First-principles data

Calculations on Ta₃Nb (Cmcm, No. 63) with r2SCAN+D3(BJ)-ATM+SOC yield an E_form of 0.00 eV per atom.

With Hartree-Fock, we obtain for ThTeF₂ (Pmmn, No. 59) ([001] axis strained by -2.4%, remaining dimensions unchanged) a lowest zone-center optical phonon frequency (negative if imaginary) of 66.58 1/cm.

Calculations on BaPtS (P6₃/mmc, No. 194) with DFT (PBEsol) yield an average DOS within approximately ±0.2 eV of the Fermi level of 0.165 states/eV per atom.

Calculations on Ba₂MgIn₃ (Cm, No. 8) with r2SCAN meta-GGA yield an atomic volume of 33.1 Å³ per atom.

Calculations on LiTiPdAl (F-43m) with DFT (PBEsol) yield a stiffness matrix element C44 of 113.5 GPa, a Poisson's ratio (Voigt–Reuss–Hill average) of 0.245, a longitudinal acoustic velocity (polycrystalline average) of 6.435 km/s, a v_t (polycrystal) of 3.738 km/s and a Debye characteristic temperature from elastic data of 511.1 K.

Calculations on barium hexafluorogermanate (R3̄m, No. 166) with vdW-DF3-opt1 yield a calculated energy gap of 5.89 eV.

Calculations on Ba₂YAg₅S₆ (C2/m, No. 12) with DFT-LDA yield a calculated smallest direct gap of 1.285 eV.

With PET-OMat-S (machine-learned potential), we obtain for Cu3Co4Ge2 (P-3m1) an incompressibility of 168 GPa.